Computed values

| Crystal | Case | Theory | Remark | Result |
|---|---|---|---|---|
| O vacancy with added NH near the interface of Al2O3 on As-terminated In0.5Ga0.5As(001) | 1.0 Å into the amorphous Al2O3 from interface 1, the upper As-terminated (001) face of In0.5Ga0.5As against Al2O3 | HSE06 | one site in one model; includes a wider rearrangement of the stack; not checked against measurements | reaction energy for passivation exchanging atoms with gas-phase N₂ and H₂, Fermi level at mid-gap of In₀.₅Ga₀.₅As, exothermic negative -2.06 eV; passivation reaction energy (negative if exothermic) from NH3, releasing H2 (Fermi level at mid-gap of In0.5Ga0.5As) -0.94 eV |
| Si dangling bond backed by Si_2O, with added NH₂, in the interface region of Al₂O₃ on a Si(001) substrate | 0.6 Å into the Si from interface 2, the lower (001) face of Si against Al2O3 | r2SCAN | one site in one model; the site was built around H, so may be tight; a lower structure may be missing; the passivant also bonds to other atoms; not checked against measurements | ΔE_pass vs. N₂ and H₂ molecules, Fermi level at the Si midgap (exothermic < 0) -2.81 eV; ΔE_pass (from NH₃, 1/2 H₂ released, EF at Si midgap, negative if exothermic) -1.82 eV |